Relaxed structures from a DFT study of the etch step (*Ge)2(*GeH)Ge(OH) + HF(g) + HF(g) → (*Ge)(*GeH)GeF(OH) + *GeH + HF(g) (HF breaking the Ge-Ge back bond, with a second HF as the proton's relay) on Ge(100)-(2×1), with one OH and one H on each dimer, and every OH on the same side of the row

They can include metastable forms, forms that only their symmetry keeps from distorting, and reference structures, such as a clean host or a free molecule. Many lattices were held, and may come from another functional. Learned potentials proposed many of the starting structures, and made any amorphous part.

A slab (2 F, 56 Ge, 26 H and 4 O atoms), relaxed in r2SCAN+rVV10 with the first 32 atoms held:
88
Lattice="11.3135 0 0 0 11.3135 0 0 0 27.5" pbc="T T F"
H 3.679 0.85 6.012
H 9.329 0.845 6
H 4.81 1.982 6.005
H 10.466 1.981 6.005
H 0.845 3.673 6
H 6.507 3.678 6.012
H 1.98 4.81 6.005
H 7.639 4.811 6.005
H 3.673 6.502 6
H 9.335 6.507 6.012
H 4.809 7.637 6.005
H 10.467 7.639 6.005
H 0.85 9.335 6.012
H 6.502 9.33 6
H 1.982 10.467 6.005
H 7.637 10.466 6.005
Ge 2.828 0 6.94
Ge 8.485 0 6.94
Ge 0 2.828 6.94
Ge 5.657 2.828 6.94
Ge 2.828 5.657 6.94
Ge 8.485 5.657 6.94
Ge 0 8.485 6.94
Ge 5.657 8.485 6.94
Ge 1.414 1.414 8.354
Ge 7.071 1.414 8.354
Ge 4.243 4.243 8.354
Ge 9.899 4.243 8.354
Ge 1.414 7.071 8.354
Ge 7.071 7.071 8.354
Ge 4.243 9.899 8.354
Ge 9.899 9.899 8.354
Ge 11.295 0.023 9.767
Ge 2.806 2.847 9.765
Ge 8.518 2.81 9.761
Ge 0.008 5.636 9.766
Ge 5.635 5.683 9.764
Ge 2.85 8.478 9.768
Ge 8.464 8.502 9.769
Ge 5.676 11.278 9.761
Ge 4.23 1.389 11.087
Ge 7.093 4.257 11.085
Ge 9.887 7.064 11.116
Ge 1.422 9.916 11.114
Ge 9.905 1.416 11.261
Ge 1.402 4.24 11.252
Ge 4.25 7.089 11.257
Ge 7.064 9.886 11.266
Ge 5.702 2.784 12.396
Ge 2.824 0.015 12.52
Ge 8.458 5.673 12.52
Ge 0.022 8.469 12.459
Ge 11.309 2.835 12.736
Ge 2.815 5.676 12.678
Ge 8.49 11.302 12.701
Ge 5.65 8.489 12.76
Ge 4.331 4.15 13.857
Ge 7.006 1.469 14.005
Ge 9.827 4.327 14.042
Ge 1.359 7.146 14.036
Ge 9.976 9.809 13.98
Ge 1.469 1.369 14.093
Ge 7.13 7.024 14.125
Ge 4.165 9.979 14.07
Ge 3.442 2.347 15.213
Ge 6.161 5.026 15.201
Ge 5.16 0.525 15.302
Ge 7.981 3.31 15.283
Ge 10.83 6.164 15.312
Ge 9.08 7.954 15.312
Ge 2.307 9.002 15.325
Ge 0.508 10.762 15.279
F 6.133 8.944 16.611
H 5.517 0.258 16.776
H 8.291 2.957 16.753
O 3.327 3.204 16.828
H 11.214 5.789 16.759
H 2.652 8.622 16.778
O 5.447 5.169 16.92
O 0.004 11.252 16.934
H 4.719 4.516 17.023
O 8.832 8.484 17.005
H 5.575 8.289 17.088
H 7.9 8.746 17.104
H 10.689 10.611 17.295
H 5.087 6.337 17.375
H 2.998 2.643 17.541
F 4.807 7.296 17.718

A slab (2 F, 56 Ge, 26 H and 4 O atoms), relaxed in r2SCAN+rVV10 with the first 32 atoms held:
88
Lattice="11.3135 0 0 0 11.3135 0 0 0 27.5" pbc="T T F"
H 3.679 0.85 6.012
H 9.329 0.845 6
H 4.81 1.982 6.005
H 10.466 1.981 6.005
H 0.845 3.673 6
H 6.507 3.678 6.012
H 1.98 4.81 6.005
H 7.639 4.811 6.005
H 3.673 6.502 6
H 9.335 6.507 6.012
H 4.809 7.637 6.005
H 10.467 7.639 6.005
H 0.85 9.335 6.012
H 6.502 9.33 6
H 1.982 10.467 6.005
H 7.637 10.466 6.005
Ge 2.828 0 6.94
Ge 8.485 0 6.94
Ge 0 2.828 6.94
Ge 5.657 2.828 6.94
Ge 2.828 5.657 6.94
Ge 8.485 5.657 6.94
Ge 0 8.485 6.94
Ge 5.657 8.485 6.94
Ge 1.414 1.414 8.354
Ge 7.071 1.414 8.354
Ge 4.243 4.243 8.354
Ge 9.899 4.243 8.354
Ge 1.414 7.071 8.354
Ge 7.071 7.071 8.354
Ge 4.243 9.899 8.354
Ge 9.899 9.899 8.354
Ge 11.291 0.021 9.768
Ge 8.499 2.808 9.764
Ge 2.81 2.852 9.772
Ge 0.027 5.64 9.767
Ge 5.632 5.678 9.767
Ge 2.846 8.458 9.762
Ge 8.47 8.498 9.768
Ge 5.679 11.301 9.751
Ge 4.249 1.408 11.097
Ge 7.046 4.224 11.104
Ge 9.912 7.073 11.115
Ge 1.41 9.886 11.095
Ge 7.071 9.911 11.235
Ge 9.893 1.42 11.257
Ge 1.43 4.265 11.269
Ge 4.24 7.069 11.264
Ge 2.857 11.275 12.446
Ge 5.652 2.807 12.502
Ge 8.491 5.617 12.456
Ge 0.012 8.487 12.506
Ge 11.309 2.851 12.701
Ge 5.615 8.543 12.692
Ge 8.489 11.3 12.713
Ge 2.83 5.688 12.764
Ge 1.495 1.336 13.92
Ge 7.302 7.207 13.859
Ge 6.989 1.434 14.035
Ge 4.257 4.119 14.044
Ge 9.835 4.334 14.046
Ge 1.351 7.164 14.085
Ge 9.996 9.867 14.05
Ge 4.166 9.975 14.072
H 6.481 6.231 14.885
Ge 0.597 10.827 15.237
Ge 5.135 0.497 15.336
Ge 3.311 2.229 15.272
Ge 8.074 3.203 15.326
Ge 10.811 6.179 15.341
Ge 9.081 7.99 15.328
Ge 2.327 9.008 15.351
Ge 6.099 4.696 15.542
F 4.362 6.968 15.907
H 5.142 7.784 16.036
F 5.949 8.593 16.094
H 5.507 0.141 16.785
O 0.302 0.283 16.849
H 8.483 2.81 16.759
H 11.174 5.78 16.785
H 2.611 8.749 16.838
O 2.732 2.705 16.898
O 8.477 8.373 16.948
H 7.503 8.489 16.863
H 2.029 2.101 17.182
O 5.811 5.118 17.221
H 5.094 5.781 17.202
H 11.21 10.992 17.483

A slab (2 F, 56 Ge, 26 H and 4 O atoms), relaxed in r2SCAN+rVV10 with the first 32 atoms held:
88
Lattice="11.3135 0 0 0 11.3135 0 0 0 27.5" pbc="T T F"
H 3.679 0.85 6.012
H 9.329 0.845 6
H 4.81 1.982 6.005
H 10.466 1.981 6.005
H 0.845 3.673 6
H 6.507 3.678 6.012
H 1.98 4.81 6.005
H 7.639 4.811 6.005
H 3.673 6.502 6
H 9.335 6.507 6.012
H 4.809 7.637 6.005
H 10.467 7.639 6.005
H 0.85 9.335 6.012
H 6.502 9.33 6
H 1.982 10.467 6.005
H 7.637 10.466 6.005
Ge 2.828 0 6.94
Ge 8.485 0 6.94
Ge 0 2.828 6.94
Ge 5.657 2.828 6.94
Ge 2.828 5.657 6.94
Ge 8.485 5.657 6.94
Ge 0 8.485 6.94
Ge 5.657 8.485 6.94
Ge 1.414 1.414 8.354
Ge 7.071 1.414 8.354
Ge 4.243 4.243 8.354
Ge 9.899 4.243 8.354
Ge 1.414 7.071 8.354
Ge 7.071 7.071 8.354
Ge 4.243 9.899 8.354
Ge 9.899 9.899 8.354
Ge 5.667 0.005 9.754
Ge 11.288 0.024 9.76
Ge 8.492 2.816 9.77
Ge 2.813 2.852 9.775
Ge 0.029 5.634 9.774
Ge 5.634 5.673 9.766
Ge 2.855 8.449 9.759
Ge 8.471 8.497 9.762
Ge 4.255 1.438 11.127
Ge 7.055 4.245 11.126
Ge 9.895 7.056 11.111
Ge 1.414 9.887 11.069
Ge 9.889 1.425 11.247
Ge 7.072 9.924 11.206
Ge 1.436 4.249 11.286
Ge 4.253 7.064 11.265
Ge 2.828 11.293 12.434
Ge 5.683 2.828 12.549
Ge 8.462 5.657 12.501
Ge 0.023 8.466 12.455
Ge 11.282 2.85 12.71
Ge 5.66 8.543 12.652
Ge 8.485 11.296 12.687
Ge 2.859 5.666 12.78
Ge 1.422 1.292 13.94
Ge 1.331 7.137 14.05
Ge 7.171 7.136 13.954
Ge 9.969 9.809 13.977
Ge 4.159 9.961 13.993
Ge 7.013 1.412 14.058
Ge 4.288 4.105 14.134
Ge 9.807 4.332 14.057
H 6.203 6.226 14.724
Ge 3.274 2.166 15.22
Ge 0.52 10.763 15.229
Ge 5.116 0.458 15.305
Ge 10.79 6.176 15.328
Ge 9.053 7.988 15.294
Ge 2.31 9.001 15.282
Ge 8.146 3.129 15.391
Ge 6 4.228 15.964
H 8.696 2.603 16.731
H 2.694 8.663 16.739
H 5.443 0.047 16.752
H 11.171 5.815 16.777
O 0.156 0.111 16.866
O 2.794 2.701 16.892
O 8.78 8.697 16.915
F 6.078 5.716 17.005
O 5.517 3.065 17.219
H 2.119 2.117 17.264
H 10.857 10.852 17.346
H 4.564 3.06 17.429
H 8.616 7.97 17.539
H 7.439 5.976 17.607
F 8.358 6.12 17.837

A slab (2 F, 56 Ge, 26 H and 4 O atoms), relaxed in r2SCAN+rVV10 with the first 32 atoms held:
88
Lattice="11.3135 0 0 0 11.3135 0 0 0 27.5" pbc="T T F"
H 3.679 0.85 6.012
H 9.329 0.845 6
H 4.81 1.982 6.005
H 10.466 1.981 6.005
H 0.845 3.673 6
H 6.507 3.678 6.012
H 1.98 4.81 6.005
H 7.639 4.811 6.005
H 3.673 6.502 6
H 9.335 6.507 6.012
H 4.809 7.637 6.005
H 10.467 7.639 6.005
H 0.85 9.335 6.012
H 6.502 9.33 6
H 1.982 10.467 6.005
H 7.637 10.466 6.005
Ge 2.828 0 6.94
Ge 8.485 0 6.94
Ge 0 2.828 6.94
Ge 5.657 2.828 6.94
Ge 2.828 5.657 6.94
Ge 8.485 5.657 6.94
Ge 0 8.485 6.94
Ge 5.657 8.485 6.94
Ge 1.414 1.414 8.354
Ge 7.071 1.414 8.354
Ge 4.243 4.243 8.354
Ge 9.899 4.243 8.354
Ge 1.414 7.071 8.354
Ge 7.071 7.071 8.354
Ge 4.243 9.899 8.354
Ge 9.899 9.899 8.354
Ge 5.669 0.007 9.755
Ge 11.288 0.024 9.762
Ge 8.493 2.812 9.766
Ge 2.814 2.851 9.776
Ge 0.033 5.635 9.772
Ge 5.632 5.674 9.767
Ge 2.849 8.452 9.76
Ge 8.469 8.5 9.763
Ge 4.255 1.437 11.13
Ge 7.054 4.237 11.115
Ge 9.904 7.061 11.106
Ge 1.411 9.888 11.078
Ge 7.075 9.932 11.208
Ge 9.89 1.423 11.25
Ge 1.441 4.251 11.286
Ge 4.25 7.069 11.264
Ge 2.836 11.286 12.439
Ge 5.679 2.835 12.55
Ge 8.475 5.646 12.471
Ge 0.013 8.473 12.471
Ge 5.655 8.552 12.644
Ge 11.289 2.848 12.707
Ge 8.489 11.297 12.7
Ge 2.86 5.671 12.786
Ge 1.427 1.289 13.937
Ge 7.166 7.117 13.9
Ge 9.809 4.332 14.044
Ge 9.957 9.803 14.012
Ge 4.164 9.956 14.011
Ge 7.005 1.417 14.057
Ge 4.293 4.115 14.144
Ge 1.33 7.143 14.059
H 6.202 6.188 14.652
Ge 3.273 2.177 15.223
Ge 0.529 10.764 15.238
Ge 5.113 0.465 15.313
Ge 10.777 6.182 15.324
Ge 8.999 7.95 15.287
Ge 2.316 8.997 15.299
Ge 8.138 3.143 15.379
Ge 6.002 4.261 15.978
H 8.692 2.613 16.718
F 5.801 8.214 16.693
H 5.45 0.063 16.76
H 11.13 5.803 16.777
H 5.843 7.266 16.812
H 2.688 8.653 16.756
O 0.208 0.154 16.871
O 2.79 2.715 16.893
F 6.091 5.769 16.984
O 8.618 8.465 16.956
H 7.656 8.532 17.065
O 5.504 3.127 17.25
H 2.137 2.115 17.278
H 4.543 3.109 17.428
H 10.941 10.904 17.398

A slab (2 F, 56 Ge, 26 H and 4 O atoms), relaxed in r2SCAN+rVV10 with the first 32 atoms held:
88
Lattice="11.3135 0 0 0 11.3135 0 0 0 27.5" pbc="T T F"
H 3.679 0.85 6.012
H 9.329 0.845 6
H 4.81 1.982 6.005
H 10.466 1.981 6.005
H 0.845 3.673 6
H 6.507 3.678 6.012
H 1.98 4.81 6.005
H 7.639 4.811 6.005
H 3.673 6.502 6
H 9.335 6.507 6.012
H 4.809 7.637 6.005
H 10.467 7.639 6.005
H 0.85 9.335 6.012
H 6.502 9.33 6
H 1.982 10.467 6.005
H 7.637 10.466 6.005
Ge 2.828 0 6.94
Ge 8.485 0 6.94
Ge 0 2.828 6.94
Ge 5.657 2.828 6.94
Ge 2.828 5.657 6.94
Ge 8.485 5.657 6.94
Ge 0 8.485 6.94
Ge 5.657 8.485 6.94
Ge 1.414 1.414 8.354
Ge 7.071 1.414 8.354
Ge 4.243 4.243 8.354
Ge 9.899 4.243 8.354
Ge 1.414 7.071 8.354
Ge 7.071 7.071 8.354
Ge 4.243 9.899 8.354
Ge 9.899 9.899 8.354
Ge 11.29 0.023 9.766
Ge 8.497 2.811 9.765
Ge 2.806 2.851 9.765
Ge 0.019 5.644 9.763
Ge 5.635 5.678 9.768
Ge 2.85 8.457 9.761
Ge 8.467 8.505 9.77
Ge 5.685 11.291 9.761
Ge 4.254 1.416 11.088
Ge 7.069 4.245 11.111
Ge 9.906 7.078 11.112
Ge 1.411 9.887 11.09
Ge 9.885 1.415 11.256
Ge 1.41 4.25 11.254
Ge 4.242 7.069 11.264
Ge 7.073 9.899 11.265
Ge 2.867 11.276 12.433
Ge 5.653 2.825 12.486
Ge 8.501 5.65 12.477
Ge 0.002 8.499 12.496
Ge 8.482 0.002 12.735
Ge 11.292 2.844 12.699
Ge 2.813 5.665 12.724
Ge 5.662 8.48 12.722
Ge 1.48 1.316 13.912
Ge 6.99 1.487 14.046
Ge 4.291 4.172 14.034
Ge 7.157 7.002 14.01
Ge 1.335 7.148 14.048
Ge 4.181 9.957 14.037
Ge 9.828 4.319 14.053
Ge 9.96 9.833 14.064
Ge 3.334 2.236 15.189
Ge 6.205 5.119 15.237
Ge 0.584 10.803 15.242
Ge 5.14 0.496 15.312
Ge 7.97 3.336 15.315
Ge 10.799 6.176 15.326
Ge 9.012 7.943 15.315
Ge 2.328 8.996 15.306
H 5.465 0.163 16.782
H 8.317 2.989 16.777
H 11.179 5.797 16.773
F 5.826 8.205 16.846
H 2.69 8.652 16.766
O 0.379 0.273 16.867
O 2.712 2.706 16.86
O 5.793 5.768 16.885
H 5.736 7.224 16.947
O 8.605 8.413 16.986
H 7.636 8.423 17.092
H 2.083 2.053 17.204
H 5.255 5.145 17.42
H 11.231 11.022 17.498
H 3.699 3.371 17.701
F 4.445 3.85 18.138

A slab (2 F, 56 Ge, 26 H and 4 O atoms), relaxed in r2SCAN+rVV10 with the first 32 atoms held:
88
Lattice="11.3135 0 0 0 11.3135 0 0 0 27.5" pbc="T T F"
H 3.679 0.85 6.012
H 9.329 0.845 6
H 4.81 1.982 6.005
H 10.466 1.981 6.005
H 0.845 3.673 6
H 6.507 3.678 6.012
H 1.98 4.81 6.005
H 7.639 4.811 6.005
H 3.673 6.502 6
H 9.335 6.507 6.012
H 4.809 7.637 6.005
H 10.467 7.639 6.005
H 0.85 9.335 6.012
H 6.502 9.33 6
H 1.982 10.467 6.005
H 7.637 10.466 6.005
Ge 2.828 0 6.94
Ge 8.485 0 6.94
Ge 0 2.828 6.94
Ge 5.657 2.828 6.94
Ge 2.828 5.657 6.94
Ge 8.485 5.657 6.94
Ge 0 8.485 6.94
Ge 5.657 8.485 6.94
Ge 1.414 1.414 8.354
Ge 7.071 1.414 8.354
Ge 4.243 4.243 8.354
Ge 9.899 4.243 8.354
Ge 1.414 7.071 8.354
Ge 7.071 7.071 8.354
Ge 4.243 9.899 8.354
Ge 9.899 9.899 8.354
Ge 11.293 0.019 9.765
Ge 8.502 2.809 9.764
Ge 2.805 2.854 9.766
Ge 0.019 5.643 9.765
Ge 5.634 5.679 9.766
Ge 2.847 8.462 9.765
Ge 8.467 8.504 9.769
Ge 5.682 11.289 9.76
Ge 4.249 1.413 11.085
Ge 7.072 4.245 11.102
Ge 9.907 7.081 11.113
Ge 1.407 9.889 11.101
Ge 9.894 1.411 11.253
Ge 1.419 4.259 11.257
Ge 4.239 7.068 11.262
Ge 7.07 9.895 11.261
Ge 2.853 11.291 12.445
Ge 5.657 2.821 12.467
Ge 8.501 5.649 12.475
Ge 0.011 8.484 12.505
Ge 11.306 2.844 12.691
Ge 2.825 5.668 12.738
Ge 5.653 8.478 12.721
Ge 8.484 11.308 12.721
Ge 1.48 1.338 13.946
Ge 7 1.481 14.019
Ge 4.321 4.175 14.02
Ge 9.844 4.316 14.036
Ge 7.152 6.998 14.017
Ge 4.169 9.96 14.034
Ge 1.353 7.15 14.07
Ge 9.968 9.842 14.051
Ge 3.365 2.255 15.191
Ge 6.246 5.081 15.231
Ge 0.574 10.809 15.247
Ge 5.152 0.5 15.287
Ge 8.005 3.308 15.297
Ge 10.808 6.167 15.318
Ge 9.027 7.948 15.282
Ge 2.316 9.01 15.324
F 3.425 6.271 16.327
H 4.329 6.076 16.65
H 5.477 0.176 16.759
H 8.342 2.964 16.762
H 11.156 5.792 16.775
H 2.649 8.751 16.803
O 0.309 0.228 16.884
O 2.885 2.707 16.918
O 5.749 5.618 16.914
O 8.604 8.522 16.938
H 2.25 2.074 17.286
H 8.011 7.905 17.384
H 5.576 4.814 17.452
H 11.131 10.953 17.47
H 4.104 3.038 17.661
F 5.008 3.275 17.99

A slab (2 F, 56 Ge, 26 H and 4 O atoms), relaxed in r2SCAN+rVV10 with the first 32 atoms held:
88
Lattice="11.3135 0 0 0 11.3135 0 0 0 27.5" pbc="T T F"
H 3.679 0.85 6.012
H 9.329 0.845 6
H 4.81 1.982 6.005
H 10.466 1.981 6.005
H 0.845 3.673 6
H 6.507 3.678 6.012
H 1.98 4.81 6.005
H 7.639 4.811 6.005
H 3.673 6.502 6
H 9.335 6.507 6.012
H 4.809 7.637 6.005
H 10.467 7.639 6.005
H 0.85 9.335 6.012
H 6.502 9.33 6
H 1.982 10.467 6.005
H 7.637 10.466 6.005
Ge 2.828 0 6.94
Ge 8.485 0 6.94
Ge 0 2.828 6.94
Ge 5.657 2.828 6.94
Ge 2.828 5.657 6.94
Ge 8.485 5.657 6.94
Ge 0 8.485 6.94
Ge 5.657 8.485 6.94
Ge 1.414 1.414 8.354
Ge 7.071 1.414 8.354
Ge 4.243 4.243 8.354
Ge 9.899 4.243 8.354
Ge 1.414 7.071 8.354
Ge 7.071 7.071 8.354
Ge 4.243 9.899 8.354
Ge 9.899 9.899 8.354
Ge 11.296 0.021 9.766
Ge 2.806 2.847 9.764
Ge 8.518 2.81 9.761
Ge 0.008 5.634 9.765
Ge 5.635 5.683 9.764
Ge 2.851 8.479 9.768
Ge 8.464 8.502 9.768
Ge 5.674 11.279 9.762
Ge 4.229 1.392 11.089
Ge 7.093 4.259 11.086
Ge 9.887 7.065 11.114
Ge 1.423 9.916 11.114
Ge 9.907 1.415 11.26
Ge 1.402 4.239 11.252
Ge 4.252 7.089 11.257
Ge 7.065 9.887 11.264
Ge 5.703 2.786 12.398
Ge 2.82 0.019 12.522
Ge 8.456 5.677 12.52
Ge 0.025 8.464 12.455
Ge 11.31 2.832 12.737
Ge 2.816 5.676 12.677
Ge 8.491 11.302 12.698
Ge 5.653 8.49 12.758
Ge 4.331 4.152 13.858
Ge 7.007 1.468 14.006
Ge 9.825 4.326 14.036
Ge 1.358 7.141 14.035
Ge 9.979 9.807 13.971
Ge 1.465 1.367 14.105
Ge 7.126 7.025 14.128
Ge 4.165 9.979 14.064
Ge 3.443 2.347 15.215
Ge 6.159 5.027 15.206
Ge 5.158 0.523 15.3
Ge 7.981 3.311 15.281
Ge 10.825 6.163 15.31
Ge 9.079 7.958 15.307
Ge 2.311 8.997 15.318
Ge 0.506 10.749 15.283
F 6.144 8.944 16.619
H 8.299 2.956 16.748
H 5.513 0.255 16.774
O 3.334 3.202 16.831
H 11.201 5.79 16.759
H 2.661 8.622 16.771
O 5.448 5.176 16.923
O 11.301 11.201 16.945
H 4.718 4.527 17.025
O 8.844 8.511 16.994
H 5.589 8.294 17.106
H 7.91 8.766 17.1
H 10.658 10.557 17.273
H 5.095 6.348 17.396
H 3.015 2.636 17.545
F 4.829 7.301 17.752

A slab (1 F, 56 Ge, 25 H and 4 O atoms), relaxed in r2SCAN+rVV10 with the first 32 atoms held:
86
Lattice="11.3135 0 0 0 11.3135 0 0 0 27.5" pbc="T T F"
H 3.679 0.85 6.012
H 9.329 0.845 6
H 4.81 1.982 6.005
H 10.466 1.981 6.005
H 0.845 3.673 6
H 6.507 3.678 6.012
H 1.98 4.81 6.005
H 7.639 4.811 6.005
H 3.673 6.502 6
H 9.335 6.507 6.012
H 4.809 7.637 6.005
H 10.467 7.639 6.005
H 0.85 9.335 6.012
H 6.502 9.33 6
H 1.982 10.467 6.005
H 7.637 10.466 6.005
Ge 2.828 0 6.94
Ge 8.485 0 6.94
Ge 0 2.828 6.94
Ge 5.657 2.828 6.94
Ge 2.828 5.657 6.94
Ge 8.485 5.657 6.94
Ge 0 8.485 6.94
Ge 5.657 8.485 6.94
Ge 1.414 1.414 8.354
Ge 7.071 1.414 8.354
Ge 4.243 4.243 8.354
Ge 9.899 4.243 8.354
Ge 1.414 7.071 8.354
Ge 7.071 7.071 8.354
Ge 4.243 9.899 8.354
Ge 9.899 9.899 8.354
Ge 11.293 0.025 9.765
Ge 2.813 2.843 9.763
Ge 8.515 2.816 9.766
Ge 11.306 5.64 9.756
Ge 5.638 5.683 9.764
Ge 2.855 8.479 9.764
Ge 8.463 8.5 9.774
Ge 5.673 11.279 9.772
Ge 4.246 1.406 11.109
Ge 7.096 4.272 11.098
Ge 9.88 7.059 11.127
Ge 1.433 9.924 11.101
Ge 1.379 4.229 11.213
Ge 9.901 1.417 11.262
Ge 4.246 7.079 11.254
Ge 7.061 9.875 11.28
Ge 5.703 2.826 12.431
Ge 0.031 8.477 12.435
Ge 2.826 0.022 12.52
Ge 2.765 5.667 12.625
Ge 8.469 5.656 12.552
Ge 8.473 0.01 12.706
Ge 0.021 2.818 12.727
Ge 5.642 8.463 12.781
Ge 4.209 4.119 13.825
Ge 10.016 9.857 13.936
Ge 6.993 1.498 14.032
Ge 9.881 4.311 14.043
Ge 1.359 7.149 14.007
Ge 1.488 1.364 14.114
Ge 4.169 9.989 14.066
Ge 7.173 7.03 14.156
H 5.144 5.078 14.601
Ge 5.141 0.547 15.318
Ge 3.393 2.358 15.297
Ge 10.841 6.186 15.296
Ge 9.135 8.023 15.251
Ge 2.31 8.999 15.305
Ge 0.512 10.762 15.294
Ge 8.152 3.197 15.36
Ge 6.822 5.244 15.89
H 8.643 2.671 16.725
H 11.223 5.841 16.75
H 5.537 0.195 16.768
H 2.667 8.595 16.752
O 3.066 3.024 16.922
O 8.914 8.701 16.908
O 11.232 11.136 16.943
O 5.39 5.019 16.972
H 3.738 3.706 17.095
F 7.886 5.959 17.171
H 10.548 10.495 17.192
H 8.598 7.994 17.488
H 5.671 5.274 17.861

A slab (1 F, 56 Ge, 25 H and 4 O atoms), relaxed in r2SCAN+rVV10 with the first 32 atoms held:
86
Lattice="11.3135 0 0 0 11.3135 0 0 0 27.5" pbc="T T F"
H 3.679 0.85 6.012
H 9.329 0.845 6
H 4.81 1.982 6.005
H 10.466 1.981 6.005
H 0.845 3.673 6
H 6.507 3.678 6.012
H 1.98 4.81 6.005
H 7.639 4.811 6.005
H 3.673 6.502 6
H 9.335 6.507 6.012
H 4.809 7.637 6.005
H 10.467 7.639 6.005
H 0.85 9.335 6.012
H 6.502 9.33 6
H 1.982 10.467 6.005
H 7.637 10.466 6.005
Ge 2.828 0 6.94
Ge 8.485 0 6.94
Ge 0 2.828 6.94
Ge 5.657 2.828 6.94
Ge 2.828 5.657 6.94
Ge 8.485 5.657 6.94
Ge 0 8.485 6.94
Ge 5.657 8.485 6.94
Ge 1.414 1.414 8.354
Ge 7.071 1.414 8.354
Ge 4.243 4.243 8.354
Ge 9.899 4.243 8.354
Ge 1.414 7.071 8.354
Ge 7.071 7.071 8.354
Ge 4.243 9.899 8.354
Ge 9.899 9.899 8.354
Ge 11.289 0.025 9.762
Ge 2.816 2.844 9.761
Ge 8.497 2.821 9.772
Ge 11.309 5.647 9.756
Ge 5.639 5.682 9.767
Ge 2.86 8.461 9.76
Ge 8.465 8.499 9.775
Ge 5.685 11.28 9.769
Ge 4.263 1.413 11.098
Ge 7.075 4.267 11.124
Ge 9.883 7.065 11.132
Ge 1.425 9.901 11.077
Ge 1.384 4.236 11.206
Ge 9.887 1.417 11.253
Ge 4.247 7.066 11.266
Ge 7.066 9.872 11.285
Ge 5.664 2.839 12.479
Ge 0.018 8.495 12.454
Ge 2.862 11.291 12.451
Ge 8.483 5.648 12.55
Ge 2.764 5.657 12.645
Ge 8.469 0.013 12.718
Ge 0.016 2.822 12.69
Ge 5.656 8.451 12.782
Ge 4.185 4.137 13.921
Ge 1.524 1.346 13.969
Ge 6.989 1.505 14.046
Ge 9.898 4.304 14.044
Ge 1.357 7.154 14.005
Ge 10.013 9.88 13.984
Ge 7.205 7.031 14.149
Ge 4.183 9.983 14.05
H 5.128 5.114 14.652
Ge 0.576 10.812 15.234
Ge 5.135 0.539 15.322
Ge 3.338 2.303 15.298
Ge 10.852 6.186 15.3
Ge 9.148 8.026 15.275
Ge 2.321 9.003 15.29
Ge 8.161 3.203 15.364
Ge 6.892 5.283 15.909
H 8.668 2.665 16.72
H 11.244 5.834 16.748
H 2.669 8.628 16.747
H 5.505 0.17 16.774
O 0.189 0.127 16.88
O 2.782 2.76 16.94
O 8.877 8.656 16.938
O 5.461 5.186 16.972
F 8.048 5.929 17.149
H 2.068 2.169 17.217
H 10.902 10.846 17.347
H 8.575 7.916 17.484
H 5.752 5.27 17.889

A slab (1 F, 56 Ge, 25 H and 4 O atoms), relaxed in r2SCAN+rVV10 with the first 32 atoms held:
86
Lattice="11.3135 0 0 0 11.3135 0 0 0 27.5" pbc="T T F"
H 3.679 0.85 6.012
H 9.329 0.845 6
H 4.81 1.982 6.005
H 10.466 1.981 6.005
H 0.845 3.673 6
H 6.507 3.678 6.012
H 1.98 4.81 6.005
H 7.639 4.811 6.005
H 3.673 6.502 6
H 9.335 6.507 6.012
H 4.809 7.637 6.005
H 10.467 7.639 6.005
H 0.85 9.335 6.012
H 6.502 9.33 6
H 1.982 10.467 6.005
H 7.637 10.466 6.005
Ge 2.828 0 6.94
Ge 8.485 0 6.94
Ge 0 2.828 6.94
Ge 5.657 2.828 6.94
Ge 2.828 5.657 6.94
Ge 8.485 5.657 6.94
Ge 0 8.485 6.94
Ge 5.657 8.485 6.94
Ge 1.414 1.414 8.354
Ge 7.071 1.414 8.354
Ge 4.243 4.243 8.354
Ge 9.899 4.243 8.354
Ge 1.414 7.071 8.354
Ge 7.071 7.071 8.354
Ge 4.243 9.899 8.354
Ge 9.899 9.899 8.354
Ge 11.295 0.024 9.764
Ge 2.817 2.842 9.762
Ge 8.514 2.816 9.766
Ge 11.303 5.64 9.753
Ge 5.639 5.684 9.765
Ge 2.86 8.476 9.764
Ge 8.463 8.499 9.775
Ge 5.673 11.278 9.776
Ge 4.251 1.411 11.116
Ge 7.095 4.269 11.102
Ge 9.879 7.059 11.127
Ge 1.438 9.922 11.097
Ge 1.377 4.228 11.202
Ge 9.901 1.417 11.259
Ge 4.246 7.074 11.258
Ge 7.059 9.866 11.286
Ge 5.701 2.836 12.448
Ge 0.035 8.477 12.429
Ge 2.833 0.017 12.517
Ge 8.476 5.647 12.555
Ge 2.759 5.659 12.616
Ge 8.471 0.011 12.702
Ge 0.033 2.811 12.717
Ge 5.642 8.451 12.795
Ge 4.215 4.148 13.839
Ge 10.026 9.864 13.924
Ge 7 1.501 14.038
Ge 9.906 4.308 14.036
Ge 1.366 7.151 13.999
Ge 1.498 1.363 14.106
Ge 4.176 9.992 14.071
Ge 7.19 7.015 14.173
H 5.111 5.139 14.602
Ge 9.153 8.037 15.246
Ge 5.144 0.555 15.324
Ge 3.393 2.368 15.292
Ge 10.853 6.19 15.293
Ge 2.313 9 15.302
Ge 0.516 10.765 15.288
Ge 8.197 3.178 15.362
Ge 6.944 5.249 15.953
H 8.726 2.623 16.704
H 11.242 5.842 16.745
H 5.533 0.203 16.776
H 2.662 8.593 16.751
O 2.995 2.967 16.93
F 5.492 4.842 16.911
O 8.926 8.718 16.897
O 11.222 11.13 16.934
H 3.675 3.605 17.195
H 10.536 10.487 17.172
O 7.877 6.044 17.291
H 8.556 8.006 17.444
H 7.754 5.566 18.12
